compound & space group & functional & result & experimental value \\
\hline
Ca₃H₂La₈N₉ & #2 & r2SCAN+rVV10 & crystallographic density D_x 5.76 g/cm^3; formation energy with respect to competing phases 4 meV per atom; crystal binding energy relative to isolated atoms 5.40 eV/atom; density of states at the Fermi energy 0.17 per eV per atom & - \\
C14 CeOs₂ & #194 & GGA-PBE & crystallographic density D_x 15.60 g/cm^3; formation energy with respect to competing phases -104 meV per atom; crystal binding energy relative to isolated atoms 7.29 eV/atom; density of states at the Fermi energy 1.21 per eV per atom & - \\
NdS₃Tm & #63 & r²SCAN & crystallographic density D_x 5.84 g/cm^3; formation energy with respect to competing phases -6 meV per atom & - \\
InNi₄Pr & #216 & r²SCAN & crystallographic density D_x 9.09 g/cm^3; formation energy with respect to competing phases 31 meV per atom; density of states at the Fermi energy 0.58 per eV per atom & - \\
BeCd₄Te₅ & #44 & r²SCAN & crystallographic density D_x 5.62 g/cm^3; formation energy with respect to competing phases 28 meV per atom; crystal binding energy relative to isolated atoms 2.46 eV/atom & - \\
Cs₂H₄Sr & #139 & r²SCAN & crystallographic density D_x 3.23 g/cm^3; formation energy with respect to competing phases 14 meV per atom; crystal binding energy relative to isolated atoms 2.20 eV/atom & - \\
Cu₂S₄SiTl₂ & #68 & r2SCAN+rVV10 & crystallographic density D_x 6.16 g/cm^3; formation energy with respect to competing phases 9 meV per atom; crystal binding energy relative to isolated atoms 3.89 eV/atom & - \\
C₆Sr₂Th & #139 & r2SCAN+rVV10 & crystallographic density D_x 5.21 g/cm^3; formation energy with respect to competing phases 84 meV per atom; crystal binding energy relative to isolated atoms 6.43 eV/atom; density of states at the Fermi energy 0.22 per eV per atom & - \\
LuYTi4Ge2 & Amm2 & r²SCAN & crystallographic density D_x 6.32 g/cm^3; formation energy with respect to competing phases 12 meV per atom; crystal binding energy relative to isolated atoms 4.96 eV/atom & - \\
BHf₂Pb₂ & #164 & r²SCAN & crystallographic density D_x 11.89 g/cm^3; formation energy with respect to competing phases 188 meV per atom; crystal binding energy relative to isolated atoms 5.17 eV/atom; density of states at the Fermi energy 0.75 per eV per atom & - \\
S₄Sn₃Sr & #160 & r2SCAN+rVV10 & crystallographic density D_x 4.49 g/cm^3; crystal binding energy relative to isolated atoms 4.06 eV/atom & - \\
NbTe2I2 & C2/m & vdW-DF-cx & crystallographic density D_x 6.30 g/cm^3; formation energy with respect to competing phases 29 meV per atom & - \\
lithium metaborate & #122 & r²SCAN & crystallographic density D_x 2.89 g/cm^3; formation energy with respect to competing phases -17 meV per atom; crystal binding energy relative to isolated atoms 5.89 eV/atom & LiBO2 (P21/c): density 2.223 g/cm³ (298 K) \\
BaP₂Pd₂ & #123 & r²SCAN & crystallographic density D_x 6.53 g/cm^3; formation energy with respect to competing phases -6 meV per atom; crystal binding energy relative to isolated atoms 4.31 eV/atom; density of states at the Fermi energy 0.20 per eV per atom & - \\
Ga₃TeZr₂ & #63 & r2SCAN+rVV10 & crystallographic density D_x 7.22 g/cm^3; crystal binding energy relative to isolated atoms 4.57 eV/atom; density of states at the Fermi energy 0.55 per eV per atom & - \\
Rh₂Th & #194 & r²SCAN & crystallographic density D_x 12.81 g/cm^3; formation energy with respect to competing phases 16 meV per atom; crystal binding energy relative to isolated atoms 6.44 eV/atom; density of states at the Fermi energy 0.23 per eV per atom & - \\